DFT results

Compound & Symmetry & Case & Method & Remark & Result \\
\hline
gas-phase ion-pair formation e⁻ + SiHMe3 → SiHMe2⁺ + CH3⁻ + e⁻ & - & - & B2GP-PLYP-D3(BJ)//ωB97X-D3(BJ) & not checked against measurements & thermochemical reaction threshold ΔE(0 K) 10.50 eV \\
O at an interstitial site in amorphous In-Ga-Zn oxide (In:Ga:Zn = 4:1:1 at. ratio) & - & per-site values, averaged & HISS & a learned potential made the glass; not checked against measurements, and a related check on crystals missed & (0/2-) CTL below the CBM 1.17 eV; (0/2-) CTL above the VBM 1.96 eV \\
amorphous In-Ga-Zn oxide (In:Ga:Zn = 1:3:2) & - & O atom (bonded to 3 Ga and 1 Zn at 1.85 to 2.12 Å), defect-free, quenched sample 3 & r2SCAN with semicore states & such values missed their lab check; a learned potential made the glass & ¹⁷O quadrupole coupling C_Q (eQV_zz/h) 2.70 MHz \\
boron–molybdenum neutral-atom pair in isolation & - & lowest electronic state found, unrestricted calculation & scalar-relativistic Hartree-Fock & unlike r2SCAN's & excess of α over β electrons at an interatomic distance of 0.6 Å 3; excess of α over β electrons at an interatomic distance of 0.7 Å 3; excess of α over β electrons at an interatomic distance of 0.8 Å 3; excess of α over β electrons at an interatomic distance of 1.3 Å 3; excess of α over β electrons at an interatomic distance of 1.5 Å 3 \\
zinc-blende GaSb & F-43m & Si on Sb's site, charge -1, no free-carrier scattering, 1e20 defects/cm³ & HSE06 (partly with r2SCAN force constants) + T-matrix and Boltzmann transport & the same calculation in r2SCAN missed its lab check on dopants that give free carriers; the defect's scattering is probably a little low & average inverse relaxation time for phonon-defect scattering at 0.5 THz 0.029 ns⁻¹; average inverse relaxation time for phonon-defect scattering at 1 THz 0.54 ns⁻¹; average inverse relaxation time for phonon-defect scattering at 1.5 THz 5.8 ns⁻¹; average inverse relaxation time for phonon-defect scattering at 2 THz 28 ns⁻¹; average inverse relaxation time for phonon-defect scattering at 3 THz 58 ns⁻¹ \\
Ni(111) with adsorbed SiOC(CH$_3$)(CHC(CH$_3$)(O)) & - & - & r2SCAN+rVV10//rev-vdW-DF2 & the same calculation in rev-vdW-DF2 missed its lab check & E$_f$ (vs. CH$_4$(g), H$_2$O(g), SiH$_4$(g), H$_2$(g)) 3.54 eV \\
(NH$_2$ + H)/Si(100)-(2×1) with one pair on every dimer and all pairs oriented alike along the row & - & band of the Si-H stretch of SiH bonded to three Si (3 modes per cell) at the reacting site after the step N-H* + HfCl4 → N-HfCl3* + HCl, A$_{cell}$ = 1.2 nm² & GGA-PBEsol & the product may have lower forms & harmonic freq. (intensity-weighted avg.) 2105 cm⁻¹ \\
gas-phase ligand exchange Rh(C2H4)2(acac) + AlH3 → RhH(C2H4)2 + AlH2(acac) & - & acac: acetylacetonate & PBE0-D3(BJ)//ωB97X-D3(BJ) & not checked against measurements & enthalpy change from reactants to products at 298 K -131.1 kJ mol⁻¹ \\